Computed values

Formula & Symmetry & Functional & Result \\
\hline
AgAl3 & P63/mmc & r2SCAN+rVV10 & heat of formation 0.14 eV/atom \\
W$_7$Mo$_4$Tc$_2$Pb & Cmcm, no. 63 & r2SCAN+rVV10 & V/N 16.4 Å³ per atom \\
SrGa$_2$O$_4$ (strontium gallate) & P2$_1$, no. 4 & derived from HSE06, and from the study of self-trapping (r2SCAN, with the carrier's self-interaction removed), with any spin-orbit correction & computed bandgap with any SOC correction, minus the depth of the hole polaron level 2.47 eV \\
ordered Ta$_{0.5}$Nb$_{0.5}$B & Amm2, no. 38 & r²SCAN & V/N 11.3 Å³ per atom \\